When a free-standing (100) film of 6 cation layers cut from polar orthorhombic (Pca21) HfO2 (polar axis c, 1×2 cell, bare, doped with 1 Al for Hf and 1 interstitial H per 51 Å² cell, dopants in the outermost cation layer) is calculated with r²SCAN+rVV10 (remark: not checked against measurements; the doped film is only metastable), the mean effective coordination number of Al is 3.9, the mean bond length of Al is 1.775 Å, the mean Bader charge of Al is 2.47 e, the shortest distance from Al to H is 3.82 Å and the mean change in the bond vectors far from the dopants is 0.02 Å.